Computed values

[DFT-r2SCAN] a-In–Ga–Zn–O with cation ratio In:Ga:Zn = 1:4:1, O atom (bonded to 1 In, 1 Ga and 1 Zn; 2.80 Å from the defect) at interstitial H (charge -1; as H on metal; nearest metals In at 1.9 Å, In at 2.1 Å, Ga at 2.8 Å, In at 3.0 Å and Ga at 3.0 Å) (remark: such values missed their lab check; a learned potential made the glass; usually not the lowest form at this charge): quadrupole coupling C_Q of ¹⁷O = 4.88 MHz, field-gradient asymmetry η = 0.45
[r2SCAN-D4//ωB97X-D3(BJ)] gas-phase dissociative electron attachment e⁻ + CoCp(CO)(NCMe) → Co(CO)(NCMe) + Cp⁻, NCMe: acetonitrile (remark: not checked against measurements; a ground state's spin is unsure): thermochemical threshold energy at 0 K = 1.26 eV
[PBEsol on HSE06 geometries] Hf₀.₅Zr₀.₅O₂/SiO₂ gate stack on Si(001), O vacancy (charge +2; 2.8 Å into the amorphous Hf0.5Zr0.5O2 from the SiO2/Hf0.5Zr0.5O2 interface nearest the channel's lower face; nearest its centre are O at 0.2 Å, Zr at 2.1 Å and Hf at 2.2 Å) in a stack (remark: atoms' shifts narrowly missed their lab check; one small model of the interface; atoms move off their sites; the defect has rebonded away from its first site): initial-state O 1s binding-energy shift caused by the defect (one atom 2.6 Å from the defect's centre) = 0.13 eV, initial-state O 1s binding-energy shift caused by the defect (one atom 2.7 Å from the defect's centre) = 0.73 eV, initial-state O 1s binding-energy shift caused by the defect (one atom 2.8 Å from the defect's centre) = 0.29 eV, initial-state O 1s binding-energy shift caused by the defect (one atom 2.9 Å from the defect's centre) = 0.20 eV, initial-state O 1s binding-energy shift caused by the defect (one atom 3.2 Å from the defect's centre) = 0.49 eV, initial-state O 1s binding-energy shift caused by the defect (one atom 3.3 Å from the defect's centre) = 0.55 eV
[HSE06 ΔSCF on r2SCAN+rVV10 geometries] amorphous HfO₂ surface with OH at an areal density of 6.7 nm⁻², C atom (in C6H17HfN2O; bonded to 2 H, N and C; 2.5 Å above the adsorbate-free surface's top heavy atom) of the adsorbed product of the step O-Hf(NEtMe)3* + H2O → O-Hf(NEtMe)2(OH)* + HNEtMe (earlier: Hf(NEtMe)4 binds at O-H and loses NEtMe as HNEtMe), adsorbed at a surface density of 0.84 × 10¹⁴ per cm² (remark: not checked against measurements; one small patch, and a learned potential made the glass; the product may have lower forms): core-level C 1s binding-energy shift (relative to C bonded to 2 H, N and C in gaseous Hf(NEtMe)4) = -1.08 eV
[PBEsol on r2SCAN geometries] additional Ag atom in porous low-k organosilicate (SiCOH) containing two CH3 groups for every three Si, q = +2, EF = Eg/2 above the VBM, average of the lowest-energy sites of all cells (remark: not checked against measurements; the glass is a bond-switching model): solution energy (against bulk Ag) = 6.04 eV, solution energy (against a free Ag atom) = 2.95 eV
[PW6B95-D3(BJ)//ωB97X-D3(BJ)] gas-phase complex formed between VCl₄ and HN(CH₃)₂ before protolysis releases HCl and leaves V(N(CH₃)₂)Cl₃, doublet state (remark: not checked against measurements): enthalpy at 298 K relative to the separated reactants = -84.2 kJ/mol
[r2SCAN with semicore states] amorphous gallium zinc oxide with an atomic Ga:Zn ratio of 2:1, Zn atom (bonded to 5 O at 1.94 to 2.50 Å), non-defective cell, melt-quench realization 5 (remark: such values missed their lab check; a learned potential made the glass): quadrupole coupling C_Q of ⁶⁷Zn = 27.3 MHz
[DD-r2SCAN] wurtzite gallium(III) nitride, Ca–Be complex (Ca_{Ga}–Be_{Ga}), μ_tot(q = 0) = 0 μB, μ_tot(q = -1) = 1 μB (remark: the carrier changes its orbital on the way; one vibration describes it poorly; from an extrapolated curve; such barriers missed their lab check, and real ones can be far lower): classical capture barrier from the configuration-coordinate curves (electron capture at charge 0) = 0.09 eV
[DFT-HSE06] V_GaH_2 near the interface of amorphous Al₂O₃ on amorphous InGaZnO₄, 2.2 Å from interface 1 on the amorphous InGaZnO₄ side (remark: one site in one model; a broken-symmetry spin state): net spin moment (charge state +4) = 1 μB, largest Hirshfeld spin of one atom, on O (charge state +4) = 0.94 μB
[DFT-HSE06] rutile TiO2 (space group P42/mnm), Y on Ti's site, charge 0, spin 1/2, about C1 symmetry, nucleus: O with 3 Ti at 1.92 to 2.05 Å, 2.75 Å from the atom with the most spin: isotropic ¹⁷O hyperfine coupling a = -5.06 MHz, axial ¹⁷O hyperfine coupling b (A∥ = a + 2b) = -4.47 MHz, net spin on the atom (in its Voronoi cell) = 0.024 electrons, net s spin on the atom (in its PAW sphere) = 0.001 electrons, net p spin on the atom (in its PAW sphere) = 0.022 electrons
[PBEsol on HSE06 geometries] β-gallia, Mg–In complex (Mg_{Ga}–In_{Ga}), charge +1, spin 1, on the Ga site with 6 O at a mean 2.00 Å and the Ga site with 6 O at a mean 2.00 Å, about C1 symmetry, nucleus: O with 2 Ga at 1.91 to 2.10 Å and 1 Mg at 2.12 Å, 3.17 Å from the atom with the most spin: isotropic ¹⁷O hyperfine coupling a = -11.6 MHz, axial ¹⁷O hyperfine coupling b (A∥ = a + 2b) = -40.8 MHz, quadrupole coupling eQVzz/h of ¹⁷O = -7.04 MHz, net spin on the atom (in its Voronoi cell) = 0.560 electrons
[ωB97M-V//ωB97X-D3(BJ)] homogeneous gas-phase protolytic reaction between SiHCl₂F and HF producing SiHClF₂ and HCl (remark: this method missed its lab check on activation energies): activation enthalpy at 298 K (from separated reactants, singlet path) = 97.2 kJ/mol
[rev-vdW-DF2] reaction MoH2(EtCp)2* → MoH(EtCp)2* + H* on Mo(110) precovered with 9.1 CO per nm², slab cell with a surface area of 1.75 nm² (remark: this method missed its lab check on clean surfaces' barriers): energy of the transition state relative to the gas-phase reactant = -2.85 eV, energy of the transition state less that on the clean surface, both relative to the gas = 1.77 eV
[G0W0@ωB97X-D3(BJ)//ωB97X-D3(BJ)] gaseous GeCl2(SMe2), name: dichloro(dimethyl sulfide)germanium: binding energy of occupied level 1 (counted from the highest, with levels of like energy grouped) = 9.1 eV, binding energy of occupied level 2 (counted from the highest, with levels of like energy grouped) = 10.6 eV, binding energy of occupied level 3 (counted from the highest, with levels of like energy grouped) = 11.0 eV, binding energy of occupied level 4 (counted from the highest, with levels of like energy grouped) = 11.5 eV, binding energy of occupied level 5 (counted from the highest, with levels of like energy grouped) = 11.7 eV, binding energy of occupied level 6 (counted from the highest, with levels of like energy grouped) = 12.4 eV
[DFT-r2SCAN] substitutional S_Sc at the coincidence boundary between Al₃Sc (111) and N-terminated wz-AlN (000-1), solute coverage 1 atom per 1.16 nm², 4:13 coincidence cell, 13.9° rotation, AlN strained 3.2% and 3.2% (remark: this method missed its lab check; an idealized interface, with no sites tried inside the AlN; the conductor would break within itself first; the fracture surfaces are metastable): Rice-Wang change in the work of separation per solute atom (negative if embrittling) (solute on the Al3Sc fracture surface) = -1.16 eV, change in the work of separation per area (solute on the Al3Sc fracture surface) = -0.16 J/m²
[harmonic transition-state theory on optB88-vdW//rev-vdW-DF2] the reaction WOF* → WF* + O* on Si-terminated tetragonal WSi2(112) precovered with 9.6 F per nm², 1.24 nm² cell (remark: the same calculation in rev-vdW-DF2 missed its lab check on clean surfaces' barriers; the surface itself rearranges; the layer rearranges into a higher form than its reference, and a lower one may exist; the barrier may be too high, as the path starts above the reactants' lowest state; may include a further rebuilding of the surface): log10 of the forward rate constant in s⁻¹ (200 °C) = -4.2, log10 of the forward rate constant in s⁻¹ (300 °C) = -1.2, log10 of the forward rate constant in s⁻¹ (400 °C) = 1.0